Computed values

We ran DFT (r2SCAN) on Rh2GeSb (space group P2_1/m) and found that its energy of formation is -0.55 eV/atom. We ran DFT (r2SCAN) on Y3Ag (space group P4/mmm) and found that its energy of formation is -0.12 eV/atom. When Ga4Mn3CaO12 (space group Im-3) is calculated with r2SCAN+U, the energy of formation is -2.14 eV/atom. We ran r2SCAN+rVV10 on Bi4ScPaCa2 (space group P2/m) and found that its energy of formation is -0.80 eV/atom. When Ca2SeI2 (space group R-3m) is calculated with r2SCAN+rVV10, the energy of formation is -2.03 eV/atom. We ran DFT (r2SCAN) on Ir2HfCa (space group P4/mmm) and found that its energy of formation is -0.77 eV/atom. We ran DFT (r2SCAN) on CuBi2CaBa2F14 (space group C2/c) and found that its energy of formation is -3.19 eV/atom. We ran DFT (r2SCAN) on PdTi3 (space group Pm-3n) and found that its energy of formation is -0.34 eV/atom. We ran DFT (r2SCAN) on Cd3Li (space group P6_3/mmc) and found that its energy of formation is -0.19 eV/atom. We ran r2SCAN+rVV10 on C13H15ClN4O3 (space group P1) and found that its energy of formation is -0.21 eV/atom. We ran DFT (r2SCAN) on Sc5Mg5Ag2 (space group C2/m) and found that its energy of formation is -0.04 eV/atom. When Mn2ScB4 (space group Immm) is calculated with DFT (r2SCAN), the energy of formation is -0.59 eV/atom.